Simulation summary

Q: What does HSE06+D3(BJ) give for TiNb2Se6 (space group C2/m, monoclinic) (remark: doubtful: it includes the strain energy of another functional's geometry)?
A: The ΔE_f is -1.01 eV atom⁻¹.

Q: What does r2SCAN meta-GGA give for Al4InBP6 (space group Cm, monoclinic)?
A: The ΔE_f is -0.47 eV atom⁻¹.